Q: What does optB86b-vdW on r2SCAN geometries give for Si_i in tetragonal Ta4N3 (I4/mmm) (vacancy-ordered B1 superstructure) (remark: not checked against measurements)?
A: The solution energy of Si relative to bulk Si is 3.63 eV.

Q: What does optB86b-vdW on r2SCAN geometries give for Hf on Ru's site in RuSi (Pm-3m) (rich limits set by the pure elements or spontaneous vacancies, ignoring other compounds) (remark: not checked against measurements; may not be converged with the cell's size)?
A: The solution energy of Hf under Ru-rich conditions, relative to bulk Hf is 1.55 eV and the solution energy of Hf under Si-rich conditions, relative to bulk Hf is 0.95 eV.

Task: estimate the optB86b-vdW on r2SCAN geometries result for In_i in hexagonal pentatitanium trisilicide (P6_3/mcm) (remark: not checked against measurements; it pushes an atom of Si off its site).
Answer: solution energy of In relative to bulk In 1.65 eV

Task: estimate the RPBE on r2SCAN geometries result for Pd_Hf in cubic hafnium(III) nitride (Fm-3m) (remark: not checked against measurements).
Answer: dissolution energy of Pd with elemental bulk Pd and Hf as reference states 3.39 eV

Q: What does r2SCAN+rVV10 give for one CO molecule in vitreous As2Se3 (lowest-energy site in one cell, centered 2.7 Å from the nearest atom of the pristine glass, shortest contact C–As 2.76 Å) (remark: not checked against measurements; a learned potential made the glass)?
A: The E_sol (vs. free gas, < 0 if bound) is -0.12 eV and the ΔZPE of dissolution is 0.04 eV.

Task: estimate the r2SCAN+rVV10 on r2SCAN geometries result for Rh_i in amorphous La2Si2O7 (q = +2 e, Fermi level in mid-gap, arithmetic mean over the global-minimum sites of the cells) (remark: not checked against measurements; a learned potential made the glass; the glass settled further in some cells).
Answer: solution energy referenced to bulk Rh 2.41 eV and solution energy referenced to the isolated Rh atom -3.38 eV

Task: estimate the r2SCAN result for Ni_Ir in orthorhombic iridium monosilicide (Pnma) (rich limits from the elemental reference phases or the onset of spontaneous vacancy formation, neglecting secondary compound phases) (remark: not checked against measurements).
Answer: solution energy of Ni under Ir-rich conditions, relative to bulk Ni 0.18 eV and solution energy of Ni under Si-rich conditions, relative to bulk Ni -1.28 eV

Task: estimate the RPBE on rescaled r2SCAN geometries result for one O atom captured by the N monovacancy in hexagonal niobium(III) nitride (P-6m2) (6 Nb and 2 N around O, counting N vacancy formation relative to pure N, O supplied by H2O with loss of H2) (remark: not checked against measurements).
Answer: solution energy E_sol excluding zero-point energy 1.17 eV and zero-point-corrected dissolution energy (zero-point term from r²SCAN) 0.96 eV

Q: What does r2SCAN give for Ar trapped at a vacancy of Al in ScAl (Pm-3m) (Ar next to 8 Sc and 1 Al, including the vacancy's formation, Ar taken from Ar gas, removed Al referred to the pure element) (remark: not checked against measurements)?
A: The solution energy E_sol excluding zero-point energy is 5.61 eV and the ZPE-corrected solution energy is 5.64 eV.

Q: What does r2SCAN give for Ta_Ni in cubic nickel disilicide (Fm-3m) (rich limits from the elemental reference phases or the onset of spontaneous vacancy formation, neglecting secondary compound phases) (remark: not checked against measurements)?
A: The solution energy of Ta under Ni-rich conditions, relative to bulk Ta is 2.30 eV and the solution energy of Ta under Si-rich conditions, relative to bulk Ta is 1.96 eV.

Task: estimate the r2SCAN result for Be_Ir in tetragonal iridium(IV) oxide (P4_2/mnm) (rich limits from the elemental reference phases or the onset of spontaneous vacancy formation, neglecting secondary compound phases) (remark: not checked against measurements).
Answer: solution energy of Be under Ir-rich conditions, relative to bulk Be -2.16 eV and solution energy of Be under O-rich conditions, relative to bulk Be -5.02 eV

Task: estimate the RPBE on rescaled r2SCAN geometries result for F trapped at a vacancy of C in Ta2C (P-3m1) (F next to 6 Ta, including the vacancy's formation, F taken from F2 gas, removed C referred to the pure element) (remark: not checked against measurements).
Answer: solution energy E_sol excluding zero-point energy 1.89 eV and zero-point-corrected dissolution energy (zero-point term from r²SCAN) 1.90 eV

Task: estimate the r2SCAN result for Sc_Si in hexagonal tantalum disilicide (P6_222) (remark: not checked against measurements).
Answer: dissolution energy of Sc with elemental bulk Sc and Si as reference states 1.32 eV

Task: estimate the PBEsol on r2SCAN geometries result for Mn_Ta in hexagonal tantalum(III) nitride (P-62m) (most favorable crystallographically distinct site) (remark: not checked against measurements; may not be converged with the cell's size).
Answer: dissolution energy of Mn with elemental bulk Mn and Ta as reference states 2.05 eV

Task: estimate the r2SCAN result for Zr_Rh in orthorhombic rhodium monosilicide (Pnma) (rich limits from the elemental reference phases or the onset of spontaneous vacancy formation, neglecting secondary compound phases) (remark: not checked against measurements; may not be converged with the cell's size).
Answer: solution energy of Zr under Rh-rich conditions, relative to bulk Zr 1.73 eV and solution energy of Zr under Si-rich conditions, relative to bulk Zr 0.04 eV

Task: estimate the PBEsol on r2SCAN geometries result for Rh_V in hexagonal vanadium aluminium carbide (P6_3/mmc) (remark: not checked against measurements).
Answer: dissolution energy of Rh with elemental bulk Rh and V as reference states 1.31 eV

Task: estimate the PBE0-D3(BJ) on r2SCAN+rVV10 geometries result for one He atom in borosilicate glass (BSG) with 4 B atoms per 15 Si atoms (Si30B8O72 cell) (lowest-energy site in one cell, centered 3.18 Å from the nearest atom of the pristine glass, shortest contact He–O 3.19 Å) (remark: not checked against measurements; the glass is a bond-switching model).
Answer: E_sol (vs. free gas, < 0 if bound) -0.06 eV

Task: estimate the RPBE on rescaled r2SCAN geometries result for F_i in cubic cobalt disilicide (Fm-3m) (lowest-energy site, F referenced to HF with H2 as by-product) (remark: not checked against measurements).
Answer: solution energy E_sol excluding zero-point energy 2.42 eV and zero-point-corrected dissolution energy (zero-point term from r²SCAN) 2.36 eV

Task: estimate the RPBE on r2SCAN geometries result for Zn on Nb's site in Nb4N3 (I4/mmm) (the lowest of the inequivalent sites) (remark: not checked against measurements).
Answer: dissolution energy of Zn with elemental bulk Zn and Nb as reference states 2.12 eV

Q: What does PBEsol on r2SCAN geometries give for Sc_Nb in trigonal niobium subnitride (P-31m) (remark: not checked against measurements)?
A: The dissolution energy of Sc with elemental bulk Sc and Nb as reference states is -0.64 eV.

Q: What does RPBE on r2SCAN geometries give for Os_Si in orthorhombic titanium disilicide (Cmcm) (most favorable crystallographically distinct site) (remark: not checked against measurements)?
A: The dissolution energy of Os with elemental bulk Os and Si as reference states is 0.45 eV.

Task: estimate the PBEsol on r2SCAN geometries result for Re_i in tetragonal TiAlN2 (I4_1/amd) (alloy with an ordered atomic arrangement) (remark: not checked against measurements).
Answer: solution energy of Re relative to bulk Re 11.02 eV

Q: What does optB86b-vdW on r2SCAN geometries give for Ru_i in cubic hafnium(IV) carbide (Fm-3m) (remark: not checked against measurements)?
A: The solution energy of Ru relative to bulk Ru is 8.72 eV.

Task: estimate the r2SCAN+rVV10 result for one Ne atom in vitreous Al2SiO5 (lowest-energy site in one cell, centered 2.54 Å from the nearest atom of the pristine glass, shortest contact Ne–O 2.61 Å) (remark: not checked against measurements; a learned potential made the glass).
Answer: E_sol (vs. free gas, < 0 if bound) 0.01 eV and ΔZPE of dissolution 0.03 eV

Task: estimate the r2SCAN result for one B atom captured by the N monovacancy in cubic tungsten mononitride (Pm-3m) (B–W coordination number 6, E_f(V_N) included, reference states: rhombohedral α-B and elemental N) (remark: not checked against measurements; a site further from the vacancy may bind it more).
Answer: solution energy E_sol excluding zero-point energy 2.82 eV

Task: estimate the r2SCAN result for Y_Zr in hexagonal zirconium boride (P6/mmm) (rich limits from the elemental reference phases or the onset of spontaneous vacancy formation, neglecting secondary compound phases) (remark: not checked against measurements; may not be converged with the cell's size).
Answer: solution energy of Y under Zr-rich conditions, relative to bulk Y 1.17 eV and solution energy of Y under B-rich conditions, relative to bulk Y -2.03 eV

Task: estimate the r2SCAN+rVV10 on rescaled r2SCAN geometries result for C trapped at a vacancy of W in WSi2 (I4/mmm) (C next to 5 Si, including the vacancy's formation, C taken from CH4 with release of H2, removed W referred to the pure element) (remark: not checked against measurements; vacancy energies converge slowly with the cell's size in this crystal).
Answer: solution energy E_sol excluding zero-point energy 7.31 eV and zero-point-corrected dissolution energy (zero-point term from r²SCAN) 6.76 eV

Task: estimate the optB86b-vdW on r2SCAN geometries result for Y_Si in orthorhombic dinickel silicide (Pnma) (rich limits from the elemental reference phases or the onset of spontaneous vacancy formation, neglecting secondary compound phases) (remark: not checked against measurements).
Answer: solution energy of Y under Ni-rich conditions, relative to bulk Y 0.13 eV and solution energy of Y under Si-rich conditions, relative to bulk Y 1.74 eV

Q: What does DD-PBE0 on r2SCAN geometries give for La_i in amorphous Na2Si2O5 (q = +3 e, Fermi level in mid-gap, arithmetic mean over the global-minimum sites of the cells) (remark: not checked against measurements; a learned potential made the glass)?
A: The solution energy referenced to the isolated La atom is -10.04 eV.

Task: estimate the PBEsol on rescaled r2SCAN geometries result for N bound to a monovacancy in cubic metallic silver (Fm-3m) (N coordinated by 5 Ag, vacancy formation energy included, N from NH3 releasing H2) (remark: not checked against measurements; a site further from the vacancy may bind it more).
Answer: solution energy E_sol excluding zero-point energy 4.96 eV and zero-point-corrected dissolution energy (zero-point term from r²SCAN) 4.51 eV

Q: What does PBE0-D3(BJ) on r2SCAN+rVV10 geometries give for one triplet O2 molecule in vitreous Al2O3 (lowest-energy site in one cell, centered 1.65 Å from the nearest atom of the pristine glass, shortest contact O–Al 2.55 Å) (remark: not checked against measurements; a learned potential made the glass; bonds of the glass change; the search can miss sites where the gas takes an electron or reacts)?
A: The E_sol (vs. free gas, < 0 if bound) is 0.57 eV.

Q: What does DD-PBE0 on r2SCAN geometries give for Rh_i in amorphous Hf2Si2O5N2 (q = +2 e, Fermi level in mid-gap, arithmetic mean over the global-minimum sites of the cells) (remark: not checked against measurements; a learned potential made the glass)?
A: The solution energy referenced to the isolated Rh atom is -2.35 eV.